zincblende gallium(III) phosphide (F-43m), substitutional Sn impurity at the P site (SnP), +1 charge state, spin-1, near-C_3v symmetry
functional: PBEsol on HSE06 geometries
remark: the ground state is unsure
net spin magnetization summed over all Ga sites: 0.56 electrons
net spin magnetization summed over all P sites: 1.02 electrons
net spin magnetization summed over all Sn sites: 0.42 electrons